First-principles data

According to r²SCAN, Ti2AlGe3 [Amm2] has an absorption cross section per unit volume of a small sphere in water from 400 to 700 nm of 9.6 μm²/μm³ and an absorption cross section per unit volume of a small sphere in water from 700 to 1350 nm of 4.4 μm²/μm³.

According to r²SCAN, LiNiPaSe3 [P21/m] has an electron effective mass along b of 7.9 m_e and a conduction-band effective mass at 2° from the a axis of 24 m_e.